HSE predicts that LaScNi₂ (Amm2, no. 38) has a N(E) within ~0.2 eV of EF of 0.524 states/eV per atom and an average vF of 4.245 10⁵ m/s.
PET-OMat-S (machine-learned potential) predicts that In4N3As (P3m1) has a cell volume per atom of 18.9 Å³/atom.
r²SCAN predicts that HZO (P4̄m2, no. 115) (P = 2.5 GPa) has a cell volume per atom of 11.0 Å³/atom.
GGA-PBEsol predicts that wurtz-stannite Cu₂CdSiSe₄ (remark: without LO-TO splitting) has an ω_max(Γ) of 406 cm-1.